Calculated properties

At the TASK level, Ga2STe2 (space group Imm2, #44) (+1.5% (100) biaxial strain) shows a conduction-band effective mass of 0.36 mₑ.

According to DFT-LDA, Ge3Sn2SiN8 (space group Pm, #6) has a m_h* (harmonic average over directions) of 1.664 mₑ.

According to DFT-LDA, YFeI (space group P-3m1, #164) has a net magnetization of 0.3 Bohr magnetons per atom.

According to r2SCAN meta-GGA, LiSnNO (space group Pmmn, #59) has a ΔE_f of -1.1 eV/atom.